DFT results

- Fm-3m NaBr(100) on P213 ZrOS(100): r²SCAN+rVV10 with HSE06 band edges valence band step from ZrOS to NaBr -1.46 eV, conduction band step from ZrOS to NaBr 0.395 eV
- cubic YN(100)/cubic BeS(100): r²SCAN+rVV10 with HSE06 band edges valence band step from BeS to YN 0.621 eV, conduction band step from BeS to YN -2.39 eV
- trigonal MgCl2(0001)/InSe(0001) [P-6m2], fit 2: r²SCAN+rVV10 with HSE06 band edges valence band step from InSe to MgCl2 -3.31 eV, conduction band step from InSe to MgCl2 2.59 eV
- rhombohedral Ba2BiSbO6(0001)/hexagonal WS2(0001): r²SCAN+rVV10 with HSE06 band edges valence band step from WS2 to Ba2BiSbO6 1.13 eV, conduction band step from WS2 to Ba2BiSbO6 2.33 eV
- Cmce LaOS(111) on P-1 In4Sn3O12(001): r²SCAN+rVV10 with HSE06 band edges valence band step from In4Sn3O12 to LaOS 2.61 eV, conduction band step from In4Sn3O12 to LaOS 2.34 eV
- orthorhombic LaScO3(001)/perovskite YScO3(001), fit 2: r²SCAN+rVV10 with HSE06 band edges valence band step from YScO3 to LaScO3 -0.207 eV, conduction band step from YScO3 to LaScO3 -0.671 eV
- cubic SrZrO3(100)/tetragonal CaO2(001): r²SCAN+rVV10 with HSE06 band edges valence band step from CaO2 to SrZrO3 0.150 eV, conduction band step from CaO2 to SrZrO3 -0.111 eV
- SiO2(101) [P41212]/trigonal GeO2(10-10), fit 2: r²SCAN+rVV10 with HSE06 band edges valence band step from GeO2 to SiO2 0.152 eV, conduction band step from GeO2 to SiO2 2.28 eV
- orthorhombic MgTe2O5(110)/hexagonal InGaO3(0001): r²SCAN+rVV10 with HSE06 band edges valence band step from InGaO3 to MgTe2O5 1.78 eV, conduction band step from InGaO3 to MgTe2O5 1.75 eV
- cubic PbSe(100)/cubic PbS(100): r²SCAN+rVV10 with HSE06 band edges valence band step from PbS to PbSe 0.00569 eV, conduction band step from PbS to PbSe -0.127 eV
- cubic Si(110)/palmierite-type Sr3V2O8(01-12): r²SCAN+rVV10 with HSE06 band edges valence band step from Sr3V2O8 to Si 3.90 eV, conduction band step from Sr3V2O8 to Si -0.217 eV
- β-NaN3(01-12)/tetragonal Bi2O2Se(101): r²SCAN+rVV10 with HSE06 band edges valence band step from Bi2O2Se to NaN3 -1.24 eV, conduction band step from Bi2O2Se to NaN3 3.05 eV